Calculated properties

tetragonal WGeSi (#107), (100) slab, 4.9 Å film by WC => N(E) within ~0.2 eV of E_F 0.489 states/eV per atom
tetragonal Zr2Si (#140), (101) slab, 10.3 Å film by DFT (LDA) => N(E) within ~0.2 eV of E_F 0.802 states/eV per atom
orthorhombic AlCu3 (#59) by DFT-PBEsol => N(E) within ~0.2 eV of E_F 0.325 states/eV per atom
trigonal ZrSeTe (#156) by DFT (LDA) => N(E) within ~0.2 eV of E_F 0.268 states/eV per atom, average Fermi velocity 4.249 10⁵ m/s
rhombohedral AgCo (#166), (11-20) slab, 5.3 Å film by DFT-PBEsol => N(E) within ~0.2 eV of E_F 1.210 states/eV per atom, spin polarization near the Fermi level -70.62 %, largest on-site spin moment 1.868 μ_B
Co2HfSi2 (I4/mmm), (100) surface, 7.4 Å film by DFT (r2SCAN) => N(E) within ~0.2 eV of E_F 0.842 states/eV per atom
orthorhombic MoWGe2Si2 (#65), (100) slab, 9.3 Å film by DFT-PBE => N(E) within ~0.2 eV of E_F 0.555 states/eV per atom
body-centered cubic Nb by DFT (r2SCAN) => N(E) within ~0.2 eV of E_F 1.411 states/eV per atom, average Fermi velocity 6.022 10⁵ m/s
orthorhombic MoWNb (#42), (010) slab, 6.8 Å film by DFT-PBE => N(E) within ~0.2 eV of E_F 1.010 states/eV per atom
cubic TlNa (#227), (001) slab, 5.6 Å film by DFT-PBEsol (remark: doubtful) => N(E) within ~0.2 eV of E_F 0.754 states/eV per atom
rock-salt HfN, (001) slab, 6.8 Å film by DFT-PBE => N(E) within ~0.2 eV of E_F 0.326 states/eV per atom
hcp Cu, (0001) slab, 8.2 Å film by DFT-PBE => N(E) within ~0.2 eV of E_F 0.361 states/eV per atom
1T-TaS2 (#164) by PBE+D3(BJ) => N(E) within ~0.2 eV of E_F 0.466 states/eV per atom, average Fermi velocity 5.587 10⁵ m/s
hexagonal TaSSe (#186), 2D sheet, 1 layer by vdW-DF-C09 => N(E) within ~0.2 eV of E_F 0.811 states/eV per atom
cubic TiCo (#221), (110) slab, 12.5 Å film by DFT-PBE (remark: doubtful) => N(E) within ~0.2 eV of E_F 0.975 states/eV per atom
rhombohedral Sn5C4Ge (#160) by BLYP => N(E) within ~0.2 eV of E_F 0.133 states/eV per atom
B2 ZnAu (#221) by WC => N(E) within ~0.2 eV of E_F 0.231 states/eV per atom, average Fermi velocity 15.35 10⁵ m/s
orthorhombic WRuO5 (#38) by DFT (LDA) => N(E) within ~0.2 eV of E_F 0.246 states/eV per atom
cubic Ga6MnLa2 (#225) by DFT (LDA) => N(E) within ~0.2 eV of E_F 0.354 states/eV per atom, spin polarization near the Fermi level 7.66 %, largest on-site spin moment 2.321 μ_B
B2 RhFe, (110) slab, 6.4 Å film by DFT-PBEsol => N(E) within ~0.2 eV of E_F 0.891 states/eV per atom, spin polarization near the Fermi level -49.85 %, largest on-site spin moment 3.228 μ_B
trigonal GeSe2 (#164), 2D sheet, 4 layers by optB86b-vdW => N(E) within ~0.2 eV of E_F 0.296 states/eV per atom
monoclinic PtTaHfSe6 (#8) by DFT (LDA) (remark: doubtful) => N(E) within ~0.2 eV of E_F 0.426 states/eV per atom
Ca2P (R-3m), (11-20) surface, 14.6 Å film by DFT-PBEsol => N(E) within ~0.2 eV of E_F 0.508 states/eV per atom
Heusler AlRu2Ti (#225), (110) slab, 4.3 Å film by DFT-PBEsol => N(E) within ~0.2 eV of E_F 1.126 states/eV per atom
tetragonal GdC2 (#139), (110) slab, 13.0 Å film by DFT-PBEsol (remark: not the ground state) => N(E) within ~0.2 eV of E_F 0.347 states/eV per atom, spin polarization near the Fermi level -30.26 %, largest on-site spin moment 6.745 μ_B
cubic Al3Rh (#221), (111) slab, 11.1 Å film by DFT-PBEsol => N(E) within ~0.2 eV of E_F 0.322 states/eV per atom
orthorhombic VTiO4 (#65), (010) slab, 9.9 Å film by DFT-PBE => N(E) within ~0.2 eV of E_F 0.350 states/eV per atom, spin polarization near the Fermi level 99.92 %, largest on-site spin moment 1.370 μ_B
NbSSe (Pm) by DFT (r2SCAN) => N(E) within ~0.2 eV of E_F 0.713 states/eV per atom
FeB-type NiY (#62), (001) slab, 5.4 Å film by DFT-PBEsol (remark: doubtful: the k-mesh, or the interpolation on it, may be too coarse) => N(E) within ~0.2 eV of E_F 0.572 states/eV per atom
fcc ScH2 by WC => N(E) within ~0.2 eV of E_F 0.242 states/eV per atom, average Fermi velocity 5.495 10⁵ m/s
trigonal InAg3 (#164) by DFT-PBEsol => N(E) within ~0.2 eV of E_F 0.291 states/eV per atom, average Fermi velocity 10.75 10⁵ m/s
Mo3CrN4 (P-3m1), (10-10) surface, 7.4 Å film by DFT (LDA) (remark: doubtful) => N(E) within ~0.2 eV of E_F 0.723 states/eV per atom